DFT results

Crystal, Symmetry, Case, Method, Result, measured
As, R3m, -, r2SCAN+rVV10, energy of formation 0.10 eV/atom, As (γ yellow): formation enthalpy 3.53 kcal/mol (298 K)
HfNi4Si2, P4_2/mnm, no spin, r²SCAN, volume 12.3 Å³/atom, -
(CNCl)(CCl4), P3m1, -, "PET-MAD, harmonic (on a structure that the potential relaxed and DFT didn't)", "lowest optical phonon at Γ (negative if imaginary) by a learned potential 25 cm⁻¹; highest phonon at Γ without the LO shift by a learned potential 2194 cm⁻¹; lowest phonon among the waves that double the cell (negative if imaginary) by a learned potential 11 cm⁻¹; most imaginary phonon (negative, or 0 if there is none) by a learned potential 0 cm⁻¹; top of the phonon spectrum by a learned potential 2196 cm⁻¹; mean phonon frequency by a learned potential 347 cm⁻¹", -
Tl2PtF6, P-3m1, -, PBE, net moment 0.00 μB/atom, -